{"compound": "orthorhombic SnZrO4", "space_group": "Cmmm", "method": "DFT (r2SCAN)", "electric field gradient V_zz at Zr [×10²¹ V/m²]": -5.11, "electric field gradient asymmetry η at the zirconium nucleus": 0.86, "absolute value of eQV_zz/h at the zirconium nucleus [MHz]": 21.7, "highest NQR transition frequency for Zr [MHz]": 5.88, "electric field gradient V_zz at Sn [×10²¹ V/m²]": 6.03, "electric field gradient asymmetry η at the tin nucleus": 0.84}